Q: What does DFT-r2SCAN give for HfNb2P (space group Cmcm)?
A: The E_form is -0.85 eV per atom.

Task: estimate the r²SCAN+rVV10 result for thallium lead cerium selenide (Tl2PbCeSe4) (space group No. 10).
Answer: E_form -1.05 eV per atom

Q: What does DFT-r2SCAN give for Nd2MoN4 (space group Fddd)?
A: The E_form is -1.28 eV per atom.

Task: estimate the r²SCAN+rVV10 result for lanthanum bismuth selenide (La4BiSe3) (space group No. 139).
Answer: E_form -1.99 eV per atom

Q: What does DFT-r2SCAN give for ScMn2 intermetallic (space group No. 63)?
A: The E_form is -0.13 eV per atom.

Task: estimate the r²SCAN+rVV10 result for thallium manganese zirconium telluride (Tl2MnZr2Te6) (space group No. 12).
Answer: E_form -0.75 eV per atom

Q: What does r²SCAN+rVV10 give for NaTl3Pa2Te6 (space group C2/m)?
A: The E_form is -0.80 eV per atom.

Task: estimate the DFT-r2SCAN result for Ta2Nb5W5 (space group C2/m).
Answer: E_form -0.04 eV per atom

Task: estimate the DFT-r2SCAN result for francium rubidium indium fluoride (Fr2RbInF6) (space group No. 225).
Answer: E_form -2.97 eV per atom

Q: What does DFT-r2SCAN give for vanadium copper silicide (VCuSi2) (space group No. 129)?
A: The E_form is -0.32 eV per atom.

Q: What does r²SCAN+U give for CsCr(SO4)2 (space group No. 147)?
A: The E_form is -1.94 eV per atom.

Q: What does r²SCAN+rVV10 give for Rb2CuPS4 (space group Fddd)?
A: The E_form is -0.86 eV per atom.

Task: estimate the r²SCAN+U result for Li3MnAsO6 (space group No. 5).
Answer: E_form -2.01 eV per atom

Task: estimate the DFT-r2SCAN result for URhGeO (space group No. 129).
Answer: E_form -1.81 eV per atom

Q: What does DFT-r2SCAN give for calcium rhodium arsenide (Ca3Rh6As5) (space group No. 59)?
A: The E_form is -0.89 eV per atom.

Task: estimate the r²SCAN+rVV10 result for KCr2Se4 (space group P2/m).
Answer: E_form -0.94 eV per atom